Computed values

According to PBE0-D3(BJ)/SMD//B3LYP-D4 with 12 explicit outer waters, the aqueous half-reaction [Cu(NCS)(H2O)5]⁺ + e⁻ ⇌ [Cu(NCS)(H2O)3] + 2 H2O (ligand, in any protonation state: thiocyanate) (remark: the method's mean absolute error on like measurements is 0.19 V) has a standard electrode potential vs SHE of 0.49 V.

According to ωB97M-V/SMD//B3LYP-D4 with 12 explicit outer waters, the aqueous half-reaction [CrF(H2O)5]²⁺ + e⁻ ⇌ [CrF(H2O)5]⁺ (remark: the method's mean absolute error on like measurements is 0.19 V) has a standard electrode potential vs SHE of -0.46 V.

At the ωB97M-V/C-PCM//B3LYP-D4 with no outer waters level, the aqueous half-reaction [MoOF2(OH)(H2O)2] + H⁺ + e⁻ ⇌ [MoF2(OH)2(H2O)2] (remark: the same calculation in ωB97M-V/SMD missed its lab check; a structure keeps a stray imaginary mode) shows a standard electrode potential vs SHE of -0.13 V.

According to ωB97M-V/SMD//B3LYP-D4 with 12 explicit outer waters, the aqueous half-reaction [SeO2(OH)2] + 2 H⁺ + 2 e⁻ ⇌ [SeO(OH)2] + H2O (remark: the method's mean absolute error on like measurements is 0.19 V; a structure keeps a stray imaginary mode; a species often fell apart among outer waters) has a standard electrode potential vs SHE of 1.08 V.